Simulation summary

Within r²SCAN, near-interfacial V_O defect with one N atom added, a-Al₂O₃ on a-InGa₃Zn₂O₈ (1.1 Å into the amorphous InGa3Zn2O8 from interface 1) (remark: one site in one model; the glass itself may hold the carrier; includes a wider rearrangement of the stack; the same calculation in HSE06 missed its lab check) is found to have an Et − Ev (+2/-1), a-InGa₃Zn₂O₈ of 1.17 eV.

Within HSE, 2 H added to a Ga vacancy near the interface of a-HfO₂ deposited on a-InGa₃Zn₂O₈ (3.0 Å into the amorphous InGa3Zn2O8 from interface 1) (remark: one site in one model; a metastable level; the glass itself may hold the carrier; includes a wider rearrangement of the stack; this method missed its lab check) is found to have an Et − Ev (0/-1), a-InGa₃Zn₂O₈ of 0.96 eV.